DFT results

gaseous LaCp2H, name: bis(cyclopentadienyl)hydridolanthanum
functional: ωB97X-D3(BJ)
minimum center–ligand bond length r(La–C): 2.749 angstrom
largest La–C separation between centre and ligand: 2.799 angstrom
distance from the lanthanum centre to a ligand hydrogen atom: 2.157 angstrom
Cp–La–Cp bond angle: 132 degrees
Cp(centroid)–La–H angle: 105 degrees